Formula  Space group  System  Functional  Remark  Defect formation enthalpy ΔHf [eV]
rock-salt LaSe  Fm-3m  neutral La interstitial, 32-atom cell, Se-rich  r²SCAN  -  9.7
MgCd2ZnS4  P3m1  neutral S vacancy (next to 3 Cd and 1 Zn), 32-atom cell, from the pure elements  r²SCAN  -  2.9
orthorhombic magnesium zirconium oxide Mg2ZrO4  Imma  neutral missing zirconium atom (V_Zr), 28-site supercell, all Δμ = 0 relative to the elemental phases  DFT-LDA  doubtful: it includes the strain energy of another functional's geometry  16.8
trigonal copper scandium gallium oxide Cu2ScGaO4  P-3m1  neutral native gallium interstitial (Ga_i), 32-site supercell, all Δμ = 0 relative to the elemental phases  PW91  doubtful: it includes the strain energy of another functional's geometry  2.2